Calculated properties

## low-density amorphous InGaZnO4 (5.53 g/cm³), Zn atom (bonded to 4 O; 3.43 Å from the defect) at an O vacancy holding two H (charge 0; as two H on metals; the missing O was bonded to 1 In, 1 Ga and 1 Zn; nearest metals Zn at 2.6 Å, In at 2.6 Å, Ga at 2.7 Å, Zn at 2.9 Å and Zn at 3.2 Å)
r2SCAN results
remark: such values missed their lab check; a learned potential made the glass
⁶⁷Zn quadrupole coupling constant (C_Q): -5.5 MHz
η (EFG): 0.79

## loss of one H atom from adsorbed HCOOH to the Rh(111) surface, leaving HCOO* and H*
r2SCAN+rVV10//rev-vdW-DF2 results
remark: the same calculation in rev-vdW-DF2 missed its lab check; the slab's lower magnetic state isn't used
intrinsic activation energy of the surface step, from the adsorbed reactant: 0.40 eV
transition-state level on the energy profile, with the gas-phase reactant as zero: -0.53 eV

## aqueous oxidation of the Si-Si bond of SiH2(OH)-SiH2PH2 (a cluster model of phosphorus-doped silicon) by H2O2, 3 extra explicit H2O, [etchant] = 1 M, multistep oxidation, not the lowest path found
ωB97M-V/SMD//B3LYP-D4 results
remark: this method missed its lab check
activation free energy at 25 °C (largest rise from the reactants or any earlier minimum): 104.3 kJ mol⁻¹

## O DB (two Al backbonds) + H near the a-Al2O3/ML-MoS2 interface, d_int = 2.1 Å (in a-Al2O3, from interface #2)
r2SCAN+rVV10 results
remark: one site in one model; a lower structure may be missing; not checked against measurements
binding energy (positive if bound) relative to a free H atom (Fermi level at the VBM of monolayer MoS2): 5.31 eV
binding energy (positive if bound) relative to a free H atom (Fermi level at mid-gap of monolayer MoS2): 4.44 eV
binding energy (positive if bound) relative to a free H atom (Fermi level at the CBM of monolayer MoS2): 3.58 eV

## the Si adatom on Ni/Si-terminated fluorite NiSi2(331), ideal cut, lowest-energy termination
RPBE + transition-state theory with r2SCAN vibrations results
remark: the same calculation in r2SCAN missed its lab check on pure metals' adatoms; this ideal face wouldn't be stable in equilibrium
log10 of the defect diffusivity along [-110] in cm²/s at 300 °C: -8.1

## F-for-O substitution in a monoclinic ZrO2(010) stack with TiN(001) electrodes on both sides and 5.5 extra O per nm², in m-ZrO2, 7.3 Å from the outermost atomic plane of the electrode at interface 1, coordinated by 3 Zr, 9.2×10¹³ cm⁻²
LAK results
remark: one site in one model
formal charge state of the defect at the electrode's EF: 1 e
electrons donated by the defect to the electrode (Bader): 0.37
Bader partial charge of F: -0.82 e

## amorphous HfO2 with 6.7×10¹⁴ OH/cm², hexanethiol adsorbed, supercell area of 1.19 nm²
transition-state theory on rev-vdW-DF2//r2SCAN+rVV10 results
remark: not checked against measurements; one patch of a glass that a learned potential made
activation energy of non-dissociative desorption at 250 °C (Arrhenius): 0.97 eV
base-10 logarithm of the rate constant for desorption of the intact molecule in s⁻¹ at 150 °C: 6.6
base-10 logarithm of the rate constant for desorption of the intact molecule in s⁻¹ at 250 °C: 8.8
base-10 logarithm of the rate constant for desorption of the intact molecule in s⁻¹ at 350 °C: 10.3
base-10 logarithm of the rate constant for desorption of the intact molecule in s⁻¹ at 450 °C: 11.3

## monoclinic HfO2, space group P21/c, with Lu on 6.25% and Nb on 6.25% of cation sites, zero pressure, one Hf28Lu2Nb2O64 SQS
HSE06 results
mean static k value at fixed strain: 17.9
lowest principal static dielectric constant at constant strain: 14.8
intermediate principal static dielectric constant (strain-clamped): 18.6
greatest principal value of the static relative permittivity tensor at zero strain change: 20.4

## gaseous InH2(OMe), name: dihydrido(methoxo)indium
ωB97M-V//ωB97X-D3(BJ) results
cation relaxation energy (E_relaxed − E_neutral geometry): -0.77 eV
energy of the relaxed anion relative to the anion at the neutral geometry: -0.55 eV

## gaseous SiHI, name: iodosilylene
ωB97X-D3(BJ) results
Hirshfeld charge q(Si): 0.19 e
Hirshfeld charge q(H): -0.10 e
Hirshfeld charge q(I): -0.10 e

## ferroelectric orthorhombic ZrO2, argon interstitial defect (Ar_i)
r2SCAN results
QTAIM charge of the Ar atom with the defect in the +4 charge state: -0.02 e
QTAIM charge of the Ar atom with the defect in the 0 charge state: -0.04 e
QTAIM charge of the Ar atom with the defect in the -1 charge state: -0.05 e

## aqueous-phase reaction with reactants H3PO4 + Ge(OH)3(OGeF(OH)2) and products P(O)(OH)2(OGeF(OH)2) + Ge(OH)4, purely implicit solvation in pure water, undissociated molecules at 1 M
ωB97M-V/C-PCM//B3LYP-D4 results
remark: checked against only a few measurements
ΔrG(25 °C): 5.7 kJ mol⁻¹

## H-covered Si(001)-2×1, strained by −3.0% in its plane, reaction Si2H6(g) + H* → SiH3* + SiH4(g) (exchange with a surface group; the molecule's Si atom gives one of its own H atoms to the leaving group, and takes the surface's) at a surface Si atom, 2.22 nm² cell
rev-vdW-DF2//r2SCAN+rVV10 results
remark: not checked against measurements
reactant adsorption energy (negative if bound): -0.30 eV
reaction energy from separated reactants to separated products: -0.31 eV
reaction energy to the adsorbed product state, referenced to the separated reactants, before desorption: -0.46 eV
ΔE_des of the gaseous product: 0.16 eV

## vacancy left by removing one Ti atom from the Si/Ti-terminated (10-10) surface of Mn5Si3-type Ti5Si3, unreconstructed surface, lowest-energy termination
RPBE results
remark: not checked against measurements; uses lower magnetic states in which it wasn't relaxed
E_f,eff (300 °C, stoichiometric bulk reference): 1.43 eV

## monoclinic Ga2O3, cobalt dopant on a gallium site (Co_Ga), charge -1, spin 3/2, on the Ga site with 6 O at a mean 2.00 Å, about Cs symmetry, nucleus: Ga with 4 O at 1.81 to 1.87 Å, 3.34 Å from the atom with the most spin, mean of 2 alike
DD-PBE0 on HSE06 geometries results
nuclear quadrupole coupling constant (NQCC) of gallium-69: 19.5 MHz
N↑ − N↓ in the atom's Voronoi cell: 0.003 electrons

## clean ruthenium (0001) surface, reaction MoCl5 → MoCl4* + Cl* at a full inhibitor layer of bis(dimethylamino)dimethylsilane (bound by SiMe2(NMe2)2 → SiC6H17N2* + ½ H2; 1.9 per nm²), lateral cell area 1.57 nm², under 10 Pa of gas
transition-state theory on rev-vdW-DF2//r2SCAN+rVV10 results
remark: not checked against measurements; an unconfirmed saddle; the inhibitors move aside, over an unknown barrier; with estimated vibrations
log10(k_rev/s⁻¹) at 400 °C: 11.7
log10 of the probability of reaction per gas-surface collision at 400 °C: 0.0